Computed values

Crystal, Theory, Remark, Energy relative to the P31c structure [meV/atom]
β-silicon nitride, PET-OMat-S+D3(BJ) (machine-learned potential), -, 0.82
spinel germanium(IV) nitride, PBE, doubtful: it includes the strain energy of another functional's geometry, 102.8
β-tin(IV) nitride, WC, doubtful: it includes the strain energy of another functional's geometry, -4.73